- non-crystalline In–Ga–Zn oxide with [In]:[Ga]:[Zn] = 1:3:6, O atom (bonded to 4 Zn; 3.53 Å from the defect) at interstitial H (charge -1; as a hydroxyl; nearest metals Zn at 2.5 Å, Zn at 2.6 Å, In at 2.7 Å, In at 2.8 Å and In at 3.1 Å): r²SCAN (remark: not checked against measurements; a learned potential made the glass; metals trap two of the electrons, and in HSE06 such forms are almost never as stable as charge +1; without the cell's charged background, about 0.2 eV higher per unit of positive charge; with the core hole its sign may differ) O 1s BE shift (initial state only) vs. mean O BE of the defect-free film 0.09 eV, initial-state chemical shift of the O 1s XPS binding energy from the same atom's defect-free value 0.09 eV